Within r²SCAN on r²SCAN+rVV10 geometries, a C atom (in C2H6Al; bonded to 3 H and Al; one of 2 alike) of reacted AlMe3 (split into C2H6AlCl (with Cl from the slab, with no bond to the surface) and CH3 (on Si)) on chlorine-passivated Si(111) surface with one Cl per outermost Si atom (adsorbed at an areal density of 0.87/nm²) (remark: other products may be lower) is found to have a Bader charge of C (ground state) of -0.72 e, a Bader charge of C (with the core hole, counting its charge) of -1.38 e and an adsorbate's gain of Bader electrons with the core hole (which overstates the charge transfer) of 0.14.
Within BEEF-vdW on rescaled rev-vdW-DF2 geometries, P substituting for one Zr atom at a depth of 1.1 Å in Si-terminated ZrSi2(021) (axes c < a < b, P relaxes off the site) (remark: the same calculation in rev-vdW-DF2 missed its lab check on pure metals; a whole plane shifted sideways, so it may depend on the slab's size; metastable, as a structure with a displaced host atom lies lower; reference state: metastable, as a structure with a displaced host atom lies lower) is found to have a segregation energy (from the like site 4.6 Å deep, negative if this site is favored) of -0.89 eV.
A Mo atom (bonded to 2 O at 2.18 to 2.38 Å and 9 Mo at 2.59 to 3.23 Å; in the electrode's outer plane) in a stack of a-SiO2 between two Mo(110) contacts (1.8 extra O/nm²) was studied in PBEsol ΔSCF on r²SCAN geometries (remark: atoms' shifts narrowly missed their lab check; one small model of the interface; the stack has a lower, rebuilt form), where its core-level Mo 3d5/2 binding energy (from the Fermi level, calibrated to one measured line) equals 228.40 eV, its core-level Mo 3d binding-energy shift (relative to the mean line inside the electrode) equals 0.28 eV, its initial-state part of the Mo 3d shift (relative to the mean line inside the electrode) equals 0.44 eV and its final-state (screening) part of the Mo 3d shift (relative to the mean line inside the electrode) equals -0.16 eV.
Within r²SCAN+rVV10, a surface O atom (bonded to 3 Hf, and to Ti of the adsorbate; 1.3 Å below the adsorbate-free surface's top heavy atom) beside the adsorbed product of the step O-H* + Ti(OiPr)4 → O-Ti(OiPr)3* + iPrOH on hydroxylated monoclinic HfO2(-111), with 2.3 terminal OH and 2.3 bridging OH per nm² (coverage 0.76 per nm²) (remark: the product may have lower forms) is found to have a shortest bond length O-Hf of 2.19 Å, a longest bond length O-Hf of 2.22 Å and a bond length O-Ti (to the adsorbate) of 2.07 Å.